Computed values

When gaseous MnBr2 (name: manganese dibromide) is calculated with binary-encounter-Bethe (BEB) theory on Hartree-Fock orbitals with an ωB97M-V threshold (remark: not checked against measurements; its ionization threshold is unsure; Hartree-Fock's electronic state may differ from DFT's), the ⟨σ_ion v⟩ for Maxwellian electrons at kT_e = 2 eV is 3.5e-16 m³/s, the ⟨σ_ion v⟩ for Maxwellian electrons at kT_e = 3 eV is 3e-15 m³/s, the ⟨σ_ion v⟩ for Maxwellian electrons at kT_e = 5 eV is 1.9e-14 m³/s and the ⟨σ_ion v⟩ for Maxwellian electrons at kT_e = 10 eV is 9e-14 m³/s.
When gaseous Hf(GeH3)Cl3 (name: trichloro(germyl)hafnium) is calculated with binary-encounter-Bethe (BEB) theory on Hartree-Fock orbitals with an ωB97M-V threshold (remark: not checked against measurements; Hartree-Fock's electronic state may differ from DFT's), the ⟨σ_ion v⟩ for Maxwellian electrons at kT_e = 2 eV is 3.4e-16 m³/s, the ⟨σ_ion v⟩ for Maxwellian electrons at kT_e = 3 eV is 3.2e-15 m³/s, the ⟨σ_ion v⟩ for Maxwellian electrons at kT_e = 5 eV is 2.3e-14 m³/s and the ⟨σ_ion v⟩ for Maxwellian electrons at kT_e = 10 eV is 1.2e-13 m³/s.
When gaseous Ge(OMe)3 (name: trimethoxogermanium) is calculated with binary-encounter-Bethe (BEB) theory on Hartree-Fock orbitals with an ωB97M-V threshold (remark: not checked against measurements), the ⟨σ_ion v⟩ for Maxwellian electrons at kT_e = 2 eV is 2.8e-16 m³/s, the ⟨σ_ion v⟩ for Maxwellian electrons at kT_e = 3 eV is 2.2e-15 m³/s, the ⟨σ_ion v⟩ for Maxwellian electrons at kT_e = 5 eV is 1.6e-14 m³/s and the ⟨σ_ion v⟩ for Maxwellian electrons at kT_e = 10 eV is 9.1e-14 m³/s.
When gaseous InMeCl (name: chloro(methyl)indium) is calculated with binary-encounter-Bethe (BEB) theory on Hartree-Fock orbitals with an ωB97M-V threshold (remark: not checked against measurements), the ⟨σ_ion v⟩ for Maxwellian electrons at kT_e = 2 eV is 4.6e-16 m³/s, the ⟨σ_ion v⟩ for Maxwellian electrons at kT_e = 3 eV is 3e-15 m³/s, the ⟨σ_ion v⟩ for Maxwellian electrons at kT_e = 5 eV is 1.7e-14 m³/s and the ⟨σ_ion v⟩ for Maxwellian electrons at kT_e = 10 eV is 8e-14 m³/s.
When gaseous GaMe(OH2) (name: aqua(methyl)gallium) is calculated with binary-encounter-Bethe (BEB) theory on Hartree-Fock orbitals with an ωB97M-V threshold (remark: not checked against measurements), the ⟨σ_ion v⟩ for Maxwellian electrons at kT_e = 2 eV is 9.3e-16 m³/s, the ⟨σ_ion v⟩ for Maxwellian electrons at kT_e = 3 eV is 4.5e-15 m³/s, the ⟨σ_ion v⟩ for Maxwellian electrons at kT_e = 5 eV is 2e-14 m³/s and the ⟨σ_ion v⟩ for Maxwellian electrons at kT_e = 10 eV is 7.7e-14 m³/s.
When gaseous AlClBr (name: bromochloroaluminium) is calculated with binary-encounter-Bethe (BEB) theory on Hartree-Fock orbitals with an ωB97M-V threshold (remark: not checked against measurements), the ⟨σ_ion v⟩ for Maxwellian electrons at kT_e = 2 eV is 3.9e-16 m³/s, the ⟨σ_ion v⟩ for Maxwellian electrons at kT_e = 3 eV is 2.9e-15 m³/s, the ⟨σ_ion v⟩ for Maxwellian electrons at kT_e = 5 eV is 1.7e-14 m³/s and the ⟨σ_ion v⟩ for Maxwellian electrons at kT_e = 10 eV is 8.2e-14 m³/s.
When gaseous GeMe3(SMe) (name: (methanethiolato)trimethylgermane) is calculated with binary-encounter-Bethe (BEB) theory on Hartree-Fock orbitals with an ωB97M-V threshold (remark: not checked against measurements), the ⟨σ_ion v⟩ for Maxwellian electrons at kT_e = 2 eV is 6.6e-16 m³/s, the ⟨σ_ion v⟩ for Maxwellian electrons at kT_e = 3 eV is 4.6e-15 m³/s, the ⟨σ_ion v⟩ for Maxwellian electrons at kT_e = 5 eV is 2.8e-14 m³/s and the ⟨σ_ion v⟩ for Maxwellian electrons at kT_e = 10 eV is 1.4e-13 m³/s.
We ran binary-encounter-Bethe (BEB) theory on Hartree-Fock orbitals with an ωB97M-V threshold on gaseous TiCl2(NMe2) (name: dichloro(dimethylamido)titanium) (remark: not checked against measurements; its ionization threshold is unsure; Hartree-Fock's electronic state may differ from DFT's) and found that its ⟨σ_ion v⟩ for Maxwellian electrons at kT_e = 2 eV is 3.9e-16 m³/s, its ⟨σ_ion v⟩ for Maxwellian electrons at kT_e = 3 eV is 3.1e-15 m³/s, its ⟨σ_ion v⟩ for Maxwellian electrons at kT_e = 5 eV is 2.1e-14 m³/s and its ⟨σ_ion v⟩ for Maxwellian electrons at kT_e = 10 eV is 1.1e-13 m³/s.